Computed values

crystal  symmetry  system  theory  remark  electronic DOS in a window of about ±0.4 eV centered on the Fermi energy [states/eV per atom]
Pd20Te7  R-3  B substituting for Te (12-fold site), 1 in 7  DFT (PBEsol)  -  0.473
Ga₇Ni₃  Im3̄m  neutral V_Ga center (7-fold site), cell size N_atoms = 40  DFT (PBEsol)  -  0.319
Ca₄Sr₄Ba  I4/mmm  -  hybrid DFT (HSE06)  -  0.975
AlZn₂Ag₉  P4/mmm  neutral V_Ag center (site 1 of 4), cell size N_atoms = 24  r2SCAN+D3(BJ)-ATM  doubtful  0.261